Computed values

crystal	space group	case	functional	remark	result
rock-salt LuS	Fm-3m, No. 225	-	RPBE	not checked against measurements	ballistic-limit conductance per cross-sectional area, current crossing the (001) plane 0.706 ×10¹⁵ S/m²; ballistic-limit conductance per cross-sectional area, current crossing the (110) plane 0.785 ×10¹⁵ S/m²; ballistic-limit conductance per cross-sectional area, current crossing the (111) plane 0.812 ×10¹⁵ S/m²; ballistic conductance per area, mean over all planes 0.772 ×10¹⁵ S/m²
C11b MoSi2	-	after r2SCAN structural relaxation	r²SCAN + SOC	-	ballistic-limit conductance per cross-sectional area, current crossing the (001) plane 0.120 ×10¹⁵ S/m²; ballistic-limit conductance per cross-sectional area, current crossing the (100) plane 0.108 ×10¹⁵ S/m²; ballistic-limit conductance per cross-sectional area, current crossing the (110) plane 0.113 ×10¹⁵ S/m²; ballistic-limit conductance per cross-sectional area, current crossing the (101) plane 0.125 ×10¹⁵ S/m²; ballistic-limit conductance per cross-sectional area, current crossing the (111) plane 0.121 ×10¹⁵ S/m²
Ni2HfGa	Fm-3m	r2SCAN structure	DFT (PBEsol)	-	ballistic-limit conductance per cross-sectional area, current crossing the (001) plane 0.682 ×10¹⁵ S/m²; ballistic-limit conductance per cross-sectional area, current crossing the (110) plane 0.747 ×10¹⁵ S/m²; ballistic-limit conductance per cross-sectional area, current crossing the (111) plane 0.799 ×10¹⁵ S/m²
NaPd3Si2 (sodium palladium silicide)	Imm2, No. 44	r²SCAN meta-GGA geometry, axes labelled b, a, c from longest to shortest	r²SCAN + SOC	-	ballistic-limit conductance per cross-sectional area, current crossing the (001) plane 0.252 ×10¹⁵ S/m²; ballistic-limit conductance per cross-sectional area, current crossing the (100) plane 0.222 ×10¹⁵ S/m²; ballistic-limit conductance per cross-sectional area, current crossing the (010) plane 0.266 ×10¹⁵ S/m²; ballistic-limit conductance per cross-sectional area, current crossing the (110) plane 0.255 ×10¹⁵ S/m²; ballistic-limit conductance per cross-sectional area, current crossing the (101) plane 0.256 ×10¹⁵ S/m²; ballistic-limit conductance per cross-sectional area, current crossing the (011) plane 0.260 ×10¹⁵ S/m²
HfMoSi (hafnium molybdenum silicide)	Pnma, No. 62	r2SCAN cell and atomic positions, with c > a > b	DFT (PBEsol)	-	ballistic-limit conductance per cross-sectional area, current crossing the (111) plane 0.357 ×10¹⁵ S/m²
Li2La2Si3 (lithium lanthanum silicide)	Cmcm, No. 63	r2SCAN-optimized geometry with lattice parameters a < c < b	HSE06 hybrid DFT	-	ballistic-limit conductance per cross-sectional area, current crossing the (111) plane 0.101 ×10¹⁵ S/m²
C49 HfSi2	Cmcm, No. 63	-	LAK	not checked against measurements	ballistic-limit conductance per cross-sectional area, current crossing the (111) plane 0.387 ×10¹⁵ S/m²; ballistic conductance per area, mean over all planes 0.347 ×10¹⁵ S/m²
WP2 (tungsten phosphide)	Cmc21, No. 36	r2SCAN-optimized geometry with lattice parameters a < c < b	DFT (PBEsol)	-	ballistic-limit conductance per cross-sectional area, current crossing the (111) plane 0.199 ×10¹⁵ S/m²
A15 Nb3Al	Pm-3n	-	LAK	not checked against measurements; the lattice has imaginary phonons at 295 K in one or more functionals	ballistic-limit conductance per cross-sectional area, current crossing the (001) plane 0.957 ×10¹⁵ S/m²; ballistic-limit conductance per cross-sectional area, current crossing the (110) plane 1.02 ×10¹⁵ S/m²; ballistic-limit conductance per cross-sectional area, current crossing the (111) plane 1.05 ×10¹⁵ S/m²; ballistic conductance per area, mean over all planes 1.02 ×10¹⁵ S/m²
intermetallic LaGa2	P6/mmm, No. 191	after r2SCAN structural relaxation	HSE06 hybrid DFT	the lattice has imaginary phonons at 295 K in one or more functionals	ballistic-limit conductance per cross-sectional area, current crossing the (0001) plane 0.356 ×10¹⁵ S/m²; ballistic-limit conductance per cross-sectional area, current crossing the (10-10) plane 0.441 ×10¹⁵ S/m²; ballistic-limit conductance per cross-sectional area, current crossing the (11-20) plane 0.441 ×10¹⁵ S/m²; ballistic-limit conductance per cross-sectional area, current crossing the (10-11) plane 0.425 ×10¹⁵ S/m²
Heusler Ni2ScAl	-	-	HSE06 hybrid DFT	not checked against measurements; this method has a lower state, which isn't used	ballistic-limit conductance per cross-sectional area, current crossing the (001) plane 0.732 ×10¹⁵ S/m²; ballistic-limit conductance per cross-sectional area, current crossing the (110) plane 0.859 ×10¹⁵ S/m²; ballistic-limit conductance per cross-sectional area, current crossing the (111) plane 0.942 ×10¹⁵ S/m²; ballistic conductance per area, mean over all planes 0.854 ×10¹⁵ S/m²
LuRh3B2 (lutetium rhodium boride)	P6/mmm, No. 191	-	HSE06 hybrid DFT	not checked against measurements	ballistic-limit conductance per cross-sectional area, current crossing the (0001) plane 0.982 ×10¹⁵ S/m²; ballistic-limit conductance per cross-sectional area, current crossing the (10-10) plane 0.317 ×10¹⁵ S/m²; ballistic-limit conductance per cross-sectional area, current crossing the (11-20) plane 0.322 ×10¹⁵ S/m²; ballistic-limit conductance per cross-sectional area, current crossing the (10-11) plane 0.839 ×10¹⁵ S/m²; ballistic conductance per area, mean over all planes 0.600 ×10¹⁵ S/m²
NiAs-type ScTe	-	after r2SCAN structural relaxation	DFT (PBEsol)	without dispersion, so weakly bound layers or chains may lie too far apart	ballistic-limit conductance per cross-sectional area, current crossing the (0001) plane 0.489 ×10¹⁵ S/m²; ballistic-limit conductance per cross-sectional area, current crossing the (10-10) plane 0.313 ×10¹⁵ S/m²; ballistic-limit conductance per cross-sectional area, current crossing the (11-20) plane 0.328 ×10¹⁵ S/m²; ballistic-limit conductance per cross-sectional area, current crossing the (10-11) plane 0.377 ×10¹⁵ S/m²
intermetallic Hf2Co	Fd-3m, No. 227	after r2SCAN structural relaxation	DFT (PBEsol)	-	ballistic-limit conductance per cross-sectional area, current crossing the (001) plane 0.269 ×10¹⁵ S/m²; ballistic-limit conductance per cross-sectional area, current crossing the (110) plane 0.294 ×10¹⁵ S/m²; ballistic-limit conductance per cross-sectional area, current crossing the (111) plane 0.311 ×10¹⁵ S/m²
Mg2Ir5BeB2 (magnesium iridium beryllium boride)	P4/mbm, No. 127	after r2SCAN structural relaxation	HSE06 hybrid DFT	-	ballistic-limit conductance per cross-sectional area, current crossing the (001) plane 0.847 ×10¹⁵ S/m²; ballistic-limit conductance per cross-sectional area, current crossing the (100) plane 0.391 ×10¹⁵ S/m²; ballistic-limit conductance per cross-sectional area, current crossing the (110) plane 0.375 ×10¹⁵ S/m²; ballistic-limit conductance per cross-sectional area, current crossing the (101) plane 0.822 ×10¹⁵ S/m²; ballistic-limit conductance per cross-sectional area, current crossing the (111) plane 0.799 ×10¹⁵ S/m²
intermetallic YPd2Sn	Fm-3m, No. 225	after r2SCAN structural relaxation	LAK	the lattice has imaginary phonons at 295 K in one or more functionals	ballistic-limit conductance per cross-sectional area, current crossing the (001) plane 0.497 ×10¹⁵ S/m²; ballistic-limit conductance per cross-sectional area, current crossing the (110) plane 0.522 ×10¹⁵ S/m²; ballistic-limit conductance per cross-sectional area, current crossing the (111) plane 0.536 ×10¹⁵ S/m²
B33 HfPt	-	r2SCAN-optimized geometry with lattice parameters a < c < b	HSE06 hybrid DFT	the lattice has imaginary phonons at 295 K in one or more functionals	ballistic-limit conductance per cross-sectional area, current crossing the (111) plane 0.473 ×10¹⁵ S/m²
intermetallic YSn2	Cmcm, No. 63	r²SCAN meta-GGA geometry, axes labelled b, a, c from longest to shortest	r²SCAN + SOC	-	ballistic-limit conductance per cross-sectional area, current crossing the (001) plane 0.540 ×10¹⁵ S/m²; ballistic-limit conductance per cross-sectional area, current crossing the (100) plane 0.445 ×10¹⁵ S/m²; ballistic-limit conductance per cross-sectional area, current crossing the (010) plane 0.370 ×10¹⁵ S/m²; ballistic-limit conductance per cross-sectional area, current crossing the (110) plane 0.442 ×10¹⁵ S/m²; ballistic-limit conductance per cross-sectional area, current crossing the (101) plane 0.478 ×10¹⁵ S/m²; ballistic-limit conductance per cross-sectional area, current crossing the (011) plane 0.540 ×10¹⁵ S/m²
intermetallic ZrNiGa	P-62m, No. 189	-	r2SCAN meta-GGA	not checked against measurements; the lattice has imaginary phonons at 295 K in one or more functionals	ballistic-limit conductance per cross-sectional area, current crossing the (0001) plane 0.572 ×10¹⁵ S/m²; ballistic-limit conductance per cross-sectional area, current crossing the (10-10) plane 0.0845 ×10¹⁵ S/m²; ballistic-limit conductance per cross-sectional area, current crossing the (11-20) plane 0.0855 ×10¹⁵ S/m²; ballistic-limit conductance per cross-sectional area, current crossing the (10-11) plane 0.495 ×10¹⁵ S/m²; ballistic conductance per area, mean over all planes 0.298 ×10¹⁵ S/m²
YTe3 (yttrium telluride)	Cmcm, No. 63	r2SCAN-optimized geometry with lattice parameters a < c < b	DFT (PBEsol)	without dispersion, so weakly bound layers or chains may lie too far apart	ballistic-limit conductance per cross-sectional area, current crossing the (111) plane 0.412 ×10¹⁵ S/m²
Re3Ge7 (rhenium germanide)	Cmcm, No. 63	r2SCAN-relaxed structure, a < b < c	HSE06 hybrid DFT	-	ballistic-limit conductance per cross-sectional area, current crossing the (001) plane 0.0450 ×10¹⁵ S/m²; ballistic-limit conductance per cross-sectional area, current crossing the (100) plane 0.156 ×10¹⁵ S/m²; ballistic-limit conductance per cross-sectional area, current crossing the (010) plane 0.0512 ×10¹⁵ S/m²; ballistic-limit conductance per cross-sectional area, current crossing the (110) plane 0.147 ×10¹⁵ S/m²; ballistic-limit conductance per cross-sectional area, current crossing the (101) plane 0.155 ×10¹⁵ S/m²; ballistic-limit conductance per cross-sectional area, current crossing the (011) plane 0.0502 ×10¹⁵ S/m²
Ni3Ti-type HfPt3	-	after r2SCAN structural relaxation	r2SCAN meta-GGA	-	ballistic-limit conductance per cross-sectional area, current crossing the (0001) plane 0.137 ×10¹⁵ S/m²; ballistic-limit conductance per cross-sectional area, current crossing the (10-10) plane 0.0871 ×10¹⁵ S/m²; ballistic-limit conductance per cross-sectional area, current crossing the (11-20) plane 0.0874 ×10¹⁵ S/m²; ballistic-limit conductance per cross-sectional area, current crossing the (10-11) plane 0.101 ×10¹⁵ S/m²
C49-TiSi2	-	r2SCAN-optimized geometry with lattice parameters a < c < b	r2SCAN meta-GGA	-	ballistic-limit conductance per cross-sectional area, current crossing the (111) plane 0.375 ×10¹⁵ S/m²
HfI3 (hafnium iodide)	P63/mcm, No. 193	after r2SCAN structural relaxation	HSE06 hybrid DFT	without dispersion, so weakly bound layers or chains may lie too far apart; this method found a gap on its coarse mesh, which may be false	ballistic-limit conductance per cross-sectional area, current crossing the (0001) plane 0.155 ×10¹⁵ S/m²; ballistic-limit conductance per cross-sectional area, current crossing the (10-10) plane 0.00758 ×10¹⁵ S/m²; ballistic-limit conductance per cross-sectional area, current crossing the (11-20) plane 0.00742 ×10¹⁵ S/m²; ballistic-limit conductance per cross-sectional area, current crossing the (10-11) plane 0.111 ×10¹⁵ S/m²
intermetallic LaMgGa	P-62m, No. 189	after r2SCAN structural relaxation	HSE06 hybrid DFT	its Fermi surface is small, so slight doping could change this greatly	ballistic-limit conductance per cross-sectional area, current crossing the (0001) plane 0.0547 ×10¹⁵ S/m²; ballistic-limit conductance per cross-sectional area, current crossing the (10-10) plane 0.0302 ×10¹⁵ S/m²; ballistic-limit conductance per cross-sectional area, current crossing the (11-20) plane 0.0304 ×10¹⁵ S/m²; ballistic-limit conductance per cross-sectional area, current crossing the (10-11) plane 0.0493 ×10¹⁵ S/m²
intermetallic ZrCuGa	P63/mmc, No. 194	-	RPBE	not checked against measurements; the lattice has imaginary phonons at 295 K in one or more functionals	ballistic-limit conductance per cross-sectional area, current crossing the (0001) plane 0.755 ×10¹⁵ S/m²; ballistic-limit conductance per cross-sectional area, current crossing the (10-10) plane 0.603 ×10¹⁵ S/m²; ballistic-limit conductance per cross-sectional area, current crossing the (11-20) plane 0.616 ×10¹⁵ S/m²; ballistic-limit conductance per cross-sectional area, current crossing the (10-11) plane 0.696 ×10¹⁵ S/m²; ballistic conductance per area, mean over all planes 0.698 ×10¹⁵ S/m²
NiB (nickel boride)	Cmcm, No. 63	-	HSE06 hybrid DFT	not checked against measurements	ballistic-limit conductance per cross-sectional area, current crossing the (001) plane 0.845 ×10¹⁵ S/m²; ballistic-limit conductance per cross-sectional area, current crossing the (100) plane 0.613 ×10¹⁵ S/m²; ballistic-limit conductance per cross-sectional area, current crossing the (010) plane 0.687 ×10¹⁵ S/m²; ballistic-limit conductance per cross-sectional area, current crossing the (110) plane 0.623 ×10¹⁵ S/m²; ballistic-limit conductance per cross-sectional area, current crossing the (101) plane 0.687 ×10¹⁵ S/m²; ballistic-limit conductance per cross-sectional area, current crossing the (011) plane 0.793 ×10¹⁵ S/m²
intermetallic Mg3Au	P63cm, No. 185	after r2SCAN structural relaxation	r²SCAN + SOC	-	ballistic-limit conductance per cross-sectional area, current crossing the (0001) plane 0.371 ×10¹⁵ S/m²; ballistic-limit conductance per cross-sectional area, current crossing the (10-10) plane 0.432 ×10¹⁵ S/m²; ballistic-limit conductance per cross-sectional area, current crossing the (11-20) plane 0.440 ×10¹⁵ S/m²; ballistic-limit conductance per cross-sectional area, current crossing the (10-11) plane 0.419 ×10¹⁵ S/m²
LiPdIn2	Fm-3m	-	LAK	not checked against measurements	ballistic-limit conductance per cross-sectional area, current crossing the (001) plane 0.579 ×10¹⁵ S/m²; ballistic-limit conductance per cross-sectional area, current crossing the (110) plane 0.590 ×10¹⁵ S/m²; ballistic-limit conductance per cross-sectional area, current crossing the (111) plane 0.620 ×10¹⁵ S/m²; ballistic conductance per area, mean over all planes 0.599 ×10¹⁵ S/m²
breithauptite (NiSb)	P63/mmc, No. 194	-	LAK	not checked against measurements	ballistic-limit conductance per cross-sectional area, current crossing the (0001) plane 0.764 ×10¹⁵ S/m²; ballistic-limit conductance per cross-sectional area, current crossing the (10-10) plane 0.724 ×10¹⁵ S/m²; ballistic-limit conductance per cross-sectional area, current crossing the (11-20) plane 0.726 ×10¹⁵ S/m²; ballistic-limit conductance per cross-sectional area, current crossing the (10-11) plane 0.703 ×10¹⁵ S/m²; ballistic conductance per area, mean over all planes 0.711 ×10¹⁵ S/m²
SrNbO3	Pnma	r2SCAN structure, axes a < c < b	r²SCAN + SOC	-	ballistic-limit conductance per cross-sectional area, current crossing the (001) plane 0.508 ×10¹⁵ S/m²; ballistic-limit conductance per cross-sectional area, current crossing the (100) plane 0.512 ×10¹⁵ S/m²; ballistic-limit conductance per cross-sectional area, current crossing the (010) plane 0.443 ×10¹⁵ S/m²; ballistic-limit conductance per cross-sectional area, current crossing the (110) plane 0.530 ×10¹⁵ S/m²; ballistic-limit conductance per cross-sectional area, current crossing the (101) plane 0.450 ×10¹⁵ S/m²; ballistic-limit conductance per cross-sectional area, current crossing the (011) plane 0.527 ×10¹⁵ S/m²
LuNiC2	Amm2	-	DFT (PBEsol)	not checked against measurements; the lattice has imaginary phonons at 295 K in one or more functionals	ballistic-limit conductance per cross-sectional area, current crossing the (111) plane 0.439 ×10¹⁵ S/m²; ballistic conductance per area, mean over all planes 0.365 ×10¹⁵ S/m²